* intermediate of the gas-phase ligand exchange Ir(C2H4)2Cp + AlCl3 → Ir(C2H4)2Cl + AlCpCl2, total spin 0, having both the existing and the new bonds: r²SCAN-D4//ωB97X-D3(BJ) (remark: not checked against measurements) enthalpy relative to the separated reactants at 298 K -15.4 kJ/mol
* intermediate (INT) between the reactants MoO2Br2 + BH3 and the addition product MoH(O)(BH2O)Br2 in the gas phase, total spin 0, having both the existing and the new bonds: PW6B95-D3(BJ)//ωB97X-D3(BJ) (remark: not checked against measurements) enthalpy relative to the separated reactants at 298 K -89.5 kJ/mol
* intermediate complex in the gas-phase insertion reaction of AlH(CH3)2 with SiF2 forming Al(SiHF2)(CH3)2, singlet, not on the pathway, new bonds present alongside those to be cleaved: r²SCAN-D4//ωB97X-D3(BJ) (remark: not checked against measurements) enthalpy relative to the separated reactants at 298 K -109.6 kJ/mol
* intermediate of the gas-phase ligand exchange Pt(CH3)3Cp + AlH3 → PtH(CH3)3 + AlH2Cp, total spin 0, having both the existing and the new bonds: PBE0-D3(BJ)//ωB97X-D3(BJ) (remark: not checked against measurements) enthalpy relative to the separated reactants at 298 K -139.6 kJ/mol
* product complex of the gas-phase protolysis Rh(acac)(cod) + HI → Rh(cod)I + Hacac, singlet; Hacac: acetylacetone (enol), acac: acetylacetonate, cod: 1,5-cyclooctadiene: r²SCAN-D4//ωB97X-D3(BJ) (remark: not checked against measurements) enthalpy relative to the separated reactants at 298 K -67.1 kJ/mol
* reactant complex for gas-phase oxidative addition of SiH2Cl2 to W(CO)5 to give W(SiH2Cl)Cl(CO)5, spin multiplicity 1: PW6B95-D3(BJ)//ωB97X-D3(BJ) (remark: not checked against measurements) enthalpy relative to the separated reactants at 298 K -92.5 kJ/mol
* reactant complex of the gas-phase abstraction Ru(EtCp)(dmpd) + CH3 → Ru(cyclo[C(CHCH3)CHCHCHCH])(dmpd) + CH4, doublet; dmpd: 2,4-dimethylpentadienyl: PBE0-D3(BJ)//ωB97X-D3(BJ) (remark: not checked against measurements) enthalpy relative to the separated reactants at 298 K -2.4 kJ/mol
* the reactant complex of the gas-phase ligand exchange RuF5 + Si2H6 → RuHF4 + SiH3SiH2F, quartet: ωB97M-V//ωB97X-D3(BJ) (remark: not checked against measurements) enthalpy relative to the separated reactants at 298 K -82.1 kJ/mol
* precursor complex in the gas-phase ligand metathesis of TaF5 with Al(C2H5)3 giving Ta(C2H5)F4 and Al(C2H5)2F, spin multiplicity 1: PBE0-D3(BJ)//ωB97X-D3(BJ) (remark: not checked against measurements) enthalpy relative to the separated reactants at 298 K -44.6 kJ/mol
* intermediate of the gas-phase ligand exchange Ir(acac)(cod) + AlH3 → IrH(cod) + AlH2(acac), singlet, with both the old and the new bonds; acac: acetylacetonate, cod: 1,5-cyclooctadiene: PBE0-D3(BJ)//ωB97X-D3(BJ) (remark: not checked against measurements) enthalpy relative to the separated reactants at 298 K -174.4 kJ/mol
* precursor complex in the gas-phase ligand metathesis of MoF6 with Al(C2H5)3 giving Mo(C2H5)F5 and Al(C2H5)2F, spin multiplicity 1: PW6B95-D3(BJ)//ωB97X-D3(BJ) (remark: not checked against measurements) enthalpy relative to the separated reactants at 298 K -32.0 kJ/mol
* the reactant complex of the gas-phase reaction HN(CH3)2 + Si(OH)3(Si(OH)3) → SiH(OH)3 + Si(OH)3(N(CH3)2), singlet; second reactant: a molecular model of an oxygen vacancy, which is an Si-Si bond; surface modeled: silica: r²SCAN-D4//ωB97X-D3(BJ) (remark: not checked against measurements) enthalpy relative to the separated reactants at 298 K -52.1 kJ/mol
* entrance complex for the TiF3 + CH3F abstraction channel of the gas-phase TiF4 + CH3 reaction, doublet state: r²SCAN-D4//ωB97X-D3(BJ) (remark: not checked against measurements) enthalpy relative to the separated reactants at 298 K -10.3 kJ/mol
* reactant complex of the gas-phase abstraction Ir(EtCp)(chd) + H → Ir(cyclo[CH2CHCHCHCHCH])(EtCp) + H2, doublet; chd: 1,3-cyclohexadiene: ωB97M-V//ωB97X-D3(BJ) (remark: not checked against measurements) enthalpy relative to the separated reactants at 298 K -110.1 kJ/mol
* precursor complex in the gas-phase ligand metathesis of WCl5 with SiH2I2 giving WCl4I and SiH2ClI, doublet state: PW6B95-D3(BJ)//ωB97X-D3(BJ) (remark: not checked against measurements; strong spin-orbit coupling is left out) enthalpy relative to the separated reactants at 298 K -24.6 kJ/mol
* pre-reaction complex of the gas-phase insertion TaI5 + SiF2 → Ta(SiF2I)I4, spin multiplicity 1: ωB97M-V//ωB97X-D3(BJ) (remark: not checked against measurements) enthalpy relative to the separated reactants at 298 K -36.7 kJ/mol
* encounter complex in the gas-phase addition reaction of WO2Cl2 with HCHO yielding W(HCOO)(OH)Cl2, spin multiplicity 1: ωB97M-V//ωB97X-D3(BJ) (remark: not checked against measurements; strong spin-orbit coupling is left out) enthalpy relative to the separated reactants at 298 K -42.1 kJ/mol
* an intermediate of the gas-phase ligand exchange HfCl4 + AlH(CH3)2 → HfHCl3 + Al(CH3)2Cl, singlet, with both the old and the new bonds: PW6B95-D3(BJ)//ωB97X-D3(BJ) (remark: not checked against measurements) enthalpy relative to the separated reactants at 298 K -103.4 kJ/mol
* reactant complex of the gas-phase ligand exchange Rh(CH2CHCHCH2)Cp + Al(CH3)3 → Rh(CH2CHCHCH2)(CH3) + Al(CH3)2Cp, spin multiplicity 1: PW6B95-D3(BJ)//ωB97X-D3(BJ) (remark: not checked against measurements) enthalpy relative to the separated reactants at 298 K -48.7 kJ/mol
* reactant complex of the gas-phase protolysis Ni(tmeda)Cl2 + HCOOH → Ni(tmeda)(HCOO)Cl + HCl, triplet; tmeda: tetramethylethylenediamine: r²SCAN-D4//ωB97X-D3(BJ) (remark: not checked against measurements) enthalpy relative to the separated reactants at 298 K -64.7 kJ/mol
* reactant complex of the gas-phase protolysis Ir(EtCp)(cod) + HCl → Ir(cod)Cl + EtCpH, singlet; EtCpH: 1-ethylcyclopentadiene, cod: 1,5-cyclooctadiene: PW6B95-D3(BJ)//ωB97X-D3(BJ) (remark: not checked against measurements) enthalpy relative to the separated reactants at 298 K -31.1 kJ/mol
* the reactant complex of the gas-phase ligand exchange Al(CH3)2Cl + BH3 → AlH(CH3)Cl + BH2CH3, singlet: PBE0-D3(BJ)//ωB97X-D3(BJ) (remark: not checked against measurements) enthalpy relative to the separated reactants at 298 K -96.2 kJ/mol
* reactant complex of the gas-phase reaction Si(CH3)3(NHSi(CH3)3) + Si(NH2)(OSiH3)3 → Si(CH3)3(NHSi(OSiH3)3) + Si(CH3)3(NH2), singlet; second reactant: a molecular model of an amino group on oxide; surface modeled: silicon oxynitride: PW6B95-D3(BJ)//ωB97X-D3(BJ) (remark: not checked against measurements) enthalpy relative to the separated reactants at 298 K -33.9 kJ/mol
* pre-reaction complex of the gas-phase protolysis MoF5 + HI → MoF4I + HF, doublet state: ωB97M-V//ωB97X-D3(BJ) (remark: not checked against measurements) enthalpy relative to the separated reactants at 298 K -22.1 kJ/mol
* intermediate of the gas-phase reaction Al(CH3CH(CH3)O)(CH3)2 + cyclo[OSiH2OSiH2OSiH2OSiH2] → Al(OSiH2OSiH2OSiH2OSiH2OCH(CH3)2)(CH3)2, singlet, with both the old and the new bonds; second reactant: a molecular model of a siloxane ring of four Si; surface modeled: silica: ωB97M-V//ωB97X-D3(BJ) (remark: not checked against measurements) enthalpy relative to the separated reactants at 298 K -98.0 kJ/mol
* product complex of the gas-phase reaction Hf(CH3O)3Cp + HOSiH2OSiH2OH → Hf(OSiH2OSiH2OH)(CH3O)3 + CpH, singlet; path: direct proton transfer from the second OH; second reactant: a molecular model of a pair of neighbouring silanols; surface modeled: silica: ωB97M-V//ωB97X-D3(BJ) (remark: not checked against measurements) enthalpy relative to the separated reactants at 298 K -84.2 kJ/mol
* product complex of the gas-phase reaction HfCp2Cl2 + Si(OH)2(OSiH3)2 → Hf(OSi(OH)(OSiH3)2)CpCl2 + CpH, singlet; second reactant: a molecular model of a geminal silanol; surface modeled: silica: ωB97M-V//ωB97X-D3(BJ) (remark: not checked against measurements) enthalpy relative to the separated reactants at 298 K -57.0 kJ/mol
* product complex of the gas-phase protolysis Rh(acac)(cod) + HCl → Rh(cod)Cl + Hacac, singlet; Hacac: acetylacetone (enol), acac: acetylacetonate, cod: 1,5-cyclooctadiene: r²SCAN-D4//ωB97X-D3(BJ) (remark: not checked against measurements) enthalpy relative to the separated reactants at 298 K -45.8 kJ/mol
* post-reactive complex for WF6 + AlH(CH3)2 → WHF5 + Al(CH3)2F (ligand exchange, gas phase), spin multiplicity 1: PW6B95-D3(BJ)//ωB97X-D3(BJ) (remark: not checked against measurements) enthalpy relative to the separated reactants at 298 K -152.9 kJ/mol
* oxidative-addition intermediate for Co(CH2CHCH2)(CO)2(g) + H2(g) → CoH2(CH2CHCH2)(CO)2(g), total spin 0, having both the existing and the new bonds: ωB97M-V//ωB97X-D3(BJ) (remark: not checked against measurements) enthalpy relative to the separated reactants at 298 K -1.6 kJ/mol
* intermediate of the gas-phase oxidative addition MoCp(CO)(NO) + H2 → MoH2Cp(CO)(NO), total spin 0, having both the existing and the new bonds: PBE0-D3(BJ)//ωB97X-D3(BJ) (ωB97X-V for some structures) (remark: not checked against measurements) enthalpy relative to the separated reactants at 298 K -119.2 kJ/mol
* product complex of the gas-phase reaction SiCl(CH3)3 + Si(OH)3(Si(OH)3) → Si(CH3)3(Si(OH)3) + SiCl(OH)3, singlet; second reactant: a molecular model of an oxygen vacancy, which is an Si-Si bond; surface modeled: silica: PBE0-D3(BJ)//ωB97X-D3(BJ) (remark: not checked against measurements) enthalpy relative to the separated reactants at 298 K -43.8 kJ/mol